{"formula": "Na3TeF", "sg": "Pm-3m", "xc": "LDA", "electron band mass [m_e]": 0.22}
{"formula": "C5FeO5", "sg": "C2/c", "case": "external pressure of 4 GPa", "xc": "HSE06+D3", "remark": "doubtful: two programs disagree under rVV10", "electron band mass [m_e]": 3.09}